Simulation summary

compound & symmetry & system & method & result \\
\hline
Cd3ZnS3Te & P3m1 & biaxially strained by -1.5% in the (0001) plane & BEEF-vdW & energy relative to the unstrained cell 3.530 meV/atom; mean in-plane stress, positive in tension -1.201 GPa \\
hafnium tungstate & P-3m1 & (0001) biaxial strain, ε_∥ = +1.6%, ε_⊥ = 0 & r2SCAN+D3(BJ) & energy relative to the unstrained cell 4.882 meV/atom; mean in-plane stress, positive in tension 2.987 GPa \\
titanium mononitride & - & biaxially strained by +1.5% in the (001) plane & MEAM (force field) & energy relative to the unstrained cell 8.930 meV/atom; mean in-plane stress, positive in tension 9.665 GPa \\
NbTe2Br2 & P-1 & biaxially strained by +1.5% in the (001) plane & r2SCAN+D3(BJ) & energy relative to the unstrained cell 3.859 meV/atom; mean in-plane stress, positive in tension 1.367 GPa \\
Ti3Ag & Pm-3n & -2% biaxial strain in the (001) plane & EAM (force field) & energy relative to the unstrained cell 10.34 meV/atom; mean in-plane stress, positive in tension -4.691 GPa \\
Ga2AlN3 & Imm2 & biaxially strained by -1% in the (001) plane & GGA-PBEsol & energy relative to the unstrained cell 1.907 meV/atom; mean in-plane stress, positive in tension -2.731 GPa \\
Fr2AgAsCl6 & Fm-3m & biaxially strained by +2.4% in the (001) plane & r2SCAN+rVV10 & energy relative to the unstrained cell 5.083 meV/atom; mean in-plane stress, positive in tension 1.110 GPa \\
Ga3AlN3P & R3m & +2% biaxial strain in the (0001) plane, other dimensions held & MACE-MPA-0 (machine-learned potential) & energy relative to the unstrained cell 8.720 meV/atom; mean in-plane stress, positive in tension 4.976 GPa \\
BaGaAlSe4 & P4/nbm & +1.5% biaxial strain in the (001) plane, other dimensions held & r2SCAN+D3(BJ)-ATM+SOC & energy relative to the unstrained cell 2.666 meV/atom; mean in-plane stress, positive in tension 0.958 GPa \\
Sc2FeRuIn2 & Amm2 & +1.2% strain applied along the [100] axis & MACE-MPA-0 (machine-learned potential) & energy relative to the unstrained cell 1.095 meV/atom; uniaxial stress, positive in tension 1.640 GPa \\
Ti3Si4C7 & R3m & biaxially strained by -2% in the (10-10) plane & BEEF-vdW & energy relative to the unstrained cell 12.29 meV/atom; mean in-plane stress, positive in tension -8.578 GPa \\
Zr2SnPtSe8 & P3m1 & biaxially strained by +1% in the (0001) plane & r2SCAN+D3(BJ) & energy relative to the unstrained cell 2.244 meV/atom; mean in-plane stress, positive in tension 1.433 GPa \\
Na2LaScSeS3 & Pm & biaxially strained by -1% in the (010) plane & WC & energy relative to the unstrained cell 1.375 meV/atom; mean in-plane stress, positive in tension -0.950 GPa \\
HgGaAlS3Se & P1 & -2% biaxial strain in the (010) plane & r²SCAN & energy relative to the unstrained cell 4.849 meV/atom; mean in-plane stress, positive in tension -1.662 GPa \\
alpha-SrSiO3 & C2/c & +1.6% biaxial strain in the (100) plane & PET-OMAD-S (machine-learned potential) & energy relative to the unstrained cell 3.467 meV/atom; mean in-plane stress, positive in tension 2.280 GPa \\
In5GaAs3PSb2 & P1 & -1.2% biaxial strain in the (010) plane & GGA-PBEsol & energy relative to the unstrained cell 1.896 meV/atom; mean in-plane stress, positive in tension -0.909 GPa \\
Zn2PBr & I-42d & -0.5% strain applied along the [001] axis & GGA-PBEsol & energy relative to the unstrained cell 0.077 meV/atom; uniaxial stress, positive in tension -0.216 GPa \\
Ba2ScO3F & P4/nmm & -2.4% [001] uniaxial strain, lateral dimensions fixed & r2SCAN+SOC & energy relative to the unstrained cell 4.381 meV/atom; uniaxial stress, positive in tension -3.662 GPa \\
W8NbMo & P-1 & -4.5% biaxial strain in the (001) plane, other dimensions held & HSE06 & energy relative to the unstrained cell 160.7 meV/atom; mean in-plane stress, positive in tension -40.00 GPa \\
HfSnS4 & P3m1 & +4.5% strain applied along the [1-100] axis & rVV10 & energy relative to the unstrained cell 16.04 meV/atom; uniaxial stress, positive in tension 4.785 GPa \\
NaO2Cl & C2/c & +1% [001] uniaxial strain, lateral dimensions fixed & r²SCAN & energy relative to the unstrained cell 0.315 meV/atom; uniaxial stress, positive in tension 0.681 GPa \\
CsAcTeSe & R3m & +1% uniaxial strain along [11-20] & GGA-PBEsol & energy relative to the unstrained cell 0.463 meV/atom; uniaxial stress, positive in tension 0.363 GPa \\
zinc metagermanate & Amm2 & +1.6% strain applied along the [010] axis & r²SCAN & energy relative to the unstrained cell 2.355 meV/atom; uniaxial stress, positive in tension 3.344 GPa \\
cadmium(II) oxide & Fm-3m & biaxially strained by +1.6% in the (001) plane & HSE06 & energy relative to the unstrained cell 3.792 meV/atom; mean in-plane stress, positive in tension 2.799 GPa \\